Within r2SCAN+rVV10, the reaction WF6 → WF5* + F* (dissociative adsorption) on bare Ru(0001) surface (A = 1.01 nm² per surface cell) (remark: the saddle covers only a later part of the step) is found to have a d(W–F) at the TS (bond cleaved) of 2.36 Å and a νi(TS), lower bound of 27 cm⁻¹.
The etch step *WO2 + *F → WO2F(g) (the W is an adatom, and takes F from the terrace) on W(110) bearing 8.0 terrace F per nm² (surface area of 1.13 nm² per cell) was studied in r2SCAN+rVV10, where its W-F separation at the saddle point (bond formed in the reaction) equals 2.94 Å, its W–F distance at the saddle point, shorter of two bonds broken by the reaction equals 2.88 Å, its r‡(W-F), longer of two cleaved bonds equals 3.28 Å and its ω_imag at the TS, lower bound on its absolute value equals 159 cm⁻¹.